With PBEsol ΔSCF on r²SCAN+rVV10 geometries, we obtain for an O atom (in C2H3O2; bonded to C; accepting 2 H bonds from O) of reacted acetic acid (split into C2H3O2 (on Zn) and H (on O)) on hydroxylated wurtzite-phase ZnO(10-10) carrying 3.0 terminal and 3.0 bridging OH with 3.0 co-adsorbed H2O per nm² (adsorbed at an areal density of 0.75/nm²) (remark: not checked against measurements; other products may be lower) a core-level O 1s binding-energy shift (relative to O bonded to C in gaseous AcOH) of -1.81 eV.
With PBEsol ΔSCF on HSE06 geometries, we obtain for an O atom (bonded to 3 Al at 1.72 to 2.02 Å; 2.4 Å from the defect's centre; 2.3 Å into the amorphous Al2O3 from the interface) at an O vacancy (charge 0; 3.8 Å into the amorphous Al2O3 from the interface) in a stack of (001)Si/Al2O3 structure (remark: atoms' shifts narrowly missed their lab check; one small model of the interface; includes a wider rearrangement of the stack) a core-level O 1s binding-energy shift (relative to the same atom without the defect) of -0.85 eV, an initial-state part of the O 1s shift (relative to the same atom without the defect) of -0.59 eV and a final-state (screening) part of the O 1s shift (relative to the same atom without the defect) of -0.26 eV.
Calculations on an O atom (neighbours Zn at 1.95 Å (which has 4 O), Zn at 1.99 Å (4 O), Zn at 2.01 Å (4 O), Zn at 2.11 Å (4 O)) in a-InGaZnO (In:Ga:Zn = 1:3:6) (defect-free, melt-quenched sample 6) with r²SCAN ΔSCF (remark: not checked against measurements; a learned potential made the glass) yield a core-level O 1s binding-energy shift (relative to its element's mean in the defect-free film) of -0.10 eV.
With PBEsol ΔSCF on r²SCAN+rVV10 geometries, we obtain for an O atom (in C3NiO3; bonded to C; one of 3 alike) of the adsorbed product of the step Ni(CO)4 → Ni(CO)3* + CO on hydroxylated monoclinic HfO2 (-111) facet with 2.3 terminal OH and 2.3 μ-OH groups per nm² (adsorbed at an areal density of 0.76/nm²) (remark: not checked against measurements; the product may have lower forms; less sure, as electrons probably drifted into a level that the hole pulls down) a core-level O 1s binding-energy shift (relative to O bonded to C in gaseous Ni(CO)4) of -1.64 eV.
Calculations on an O atom (bonded to S, and to Mo of the surface) of intact adsorbed MeSO3H on Mo(110) with one threefold-site O atom per two top-layer Mo atoms (2×1 periodicity) (adsorbed at an areal density of 0.89/nm²) with RPBE ΔSCF on r²SCAN+rVV10 geometries (remark: not checked against measurements; at best metastable, as a reacted form is lower) yield a core-level O 1s binding-energy shift (relative to O bonded to S in gaseous MeSO3H, 1.43 Å from its heavy neighbour, after adding the adsorbate-free surface's work function) of -1.29 eV.
Calculations on an O atom (neighbours Zn at 1.94 Å (which has 4 O), Zn at 1.95 Å (5 O), Ga at 1.97 Å (5 O), In at 2.50 Å (4 O); 3.4 Å from the defect) at an O vacancy holding one H (charge -1; as H on metal; the missing O was bonded to 1 In, 1 Ga and 1 Zn; nearest metals Ga at 1.5 Å, In at 1.8 Å, Zn at 2.3 Å, In at 3.4 Å and Ga at 3.6 Å) in amorphous In-Ga-Zn oxide (In:Ga:Zn = 1:4:1) with LAK ΔSCF on r²SCAN geometries (remark: not checked against measurements; a learned potential made the glass; metals trap two of the electrons, and in HSE06 such forms are almost never as stable as charge +1; without the cell's charged background, about 0.2 eV higher per unit of positive charge) yield a core-level O 1s binding-energy shift (relative to its element's mean in the defect-free film) of -0.81 eV.
With HSE06 ΔSCF on r²SCAN geometries, we obtain for an O atom (neighbours Ga at 1.91 Å (which has 5 O), In at 2.06 Å (6 O), In at 2.18 Å (6 O), In at 2.32 Å (6 O); 2.36 Å from the defect) at an O vacancy (charge +2; the missing O was bonded to 3 In and 1 Zn; nearest metals In at 2.3 Å, In at 2.3 Å, Zn at 2.5 Å, In at 2.5 Å and Ga at 3.4 Å) in a-InGaZnO (In:Ga:Zn = 3:2:1) (remark: not checked against measurements; a learned potential made the glass; includes a lasting rearrangement of the glass; without the cell's charged background, about 0.2 eV higher per unit of positive charge) a core-level O 1s binding-energy shift (relative to its element's mean in the defect-free film) of 0.10 eV.
With HSE06 ΔSCF, we obtain for an O atom (bonded to 1 H at 0.96 Å and 2 Hf at 2.13 to 2.18 Å; bonded to the added H; 2.3 Å into the amorphous HfO2 from the interface) at an O vacancy with added H (charge +1; 1.7 Å into the amorphous HfO2 from the interface) in a stack of HfO2 on Si(001) (remark: atoms' shifts narrowly missed their lab check; one small model of the interface; atoms move off their sites; the passivant doesn't stay bonded at the defect) a core-level O 1s binding-energy shift (relative to the mean line inside the amorphous HfO2 without the defect) of 1.83 eV.
With PBEsol ΔSCF on r²SCAN+rVV10 geometries, we obtain for an O atom (in C4H11O3Ti; bonded to C and Ti, and to Ti of the surface) of the adsorbed product of the step O-Ti(OEt)3* + H2O → O-Ti(OH)(OEt)2* + EtOH (earlier: Ti(OEt)4 monomer binds at O-H and loses OEt as EtOH) on hydroxylated anatase TiO2(001), with 4.7 terminal OH per nm² (coverage 0.78 per nm²) (remark: not checked against measurements; the real surface's full reconstruction is left out; the product may have lower forms) a core-level O 1s binding-energy shift (relative to O bonded to C and Ti in gaseous Ti(OEt)4) of 0.39 eV.
With HSE06 ΔSCF on r²SCAN geometries, we obtain for an O atom (neighbours Ga at 1.87 Å (which has 4 O), Ga at 1.93 Å (5 O), Zn at 1.94 Å (4 O); 2.36 Å from the defect) at interstitial H (charge -1; as H on metal; nearest metals Ga at 1.5 Å, Zn at 2.2 Å, Ga at 2.7 Å, Ga at 3.2 Å and Zn at 3.7 Å) in amorphous oxide of Ga and Zn in the atomic ratio 2:1 (remark: not checked against measurements; a learned potential made the glass; usually not the lowest form at this charge; without the cell's charged background, about 0.2 eV higher per unit of positive charge) a core-level O 1s binding-energy shift (relative to its element's mean in the defect-free film) of -0.52 eV.
Calculations on an O atom (neighbours Ga at 1.83 Å (which has 4 O), Ga at 1.92 Å (5 O), In at 2.40 Å (6 O)) in amorphous In-Ga-Zn oxide (In:Ga:Zn = 2:3:1) (defect-free, quenched sample 4) with HSE06 ΔSCF on r²SCAN geometries (remark: not checked against measurements; a learned potential made the glass) yield a core-level O 1s binding-energy shift (relative to its element's mean in the defect-free film) of -0.27 eV.
With PBEsol ΔSCF on r²SCAN geometries, we obtain for Zn on Ga's site next to interstitial Li in β-Ga2O3 (C2/m) (charge 0, on the Ga site with 6 O at 1.94 to 2.07 Å, atom: O with 2 Ga at 1.81 Å and 1 Zn at 1.91 Å, 1.9 Å from the defect) (remark: such values missed their lab check) a core-level O 1s binding-energy shift (relative to the same site in the perfect crystal) of -0.36 eV and a core-level O 1s binding-energy shift (relative to the mean over O's sites in the perfect crystal) of -0.26 eV.